DFT results

crystal, symmetry, case, functional, remark, result
monoclinic Hg2P3Cl, "C2/c, #15", "(001)-oriented surface, 3.7 Å thick film", PBE, -, calculated E_gap 2.00 eV
monoclinic Sc2Sb2SeTe5, "Cm, #8", "(010)-oriented surface, 4.0 Å thick film", PBEsol, -, calculated lowest direct bandgap 0.923 eV
CuPt-ordered Ga2PAs, "R3m, #160", "(11-20)-oriented surface, 5.9 Å thick film", PBE, doubtful: it includes the strain energy of another functional's geometry, surface energy 0.66 J/m2
R8 elemental silicon, -, "neutral C_i, 32 atoms per supercell", PBE, -, max. displacement of host atoms 0.428 Å